tetragonal CeAu2Ga2 [I4/mmm] / PBEsol+SOC / net magnetization: 0.1 μB per atom
Si4CSn3 [R3m], at 2 GPa / SevenNet-0 (machine-learned potential) / atomic volume: 22 Å³/atom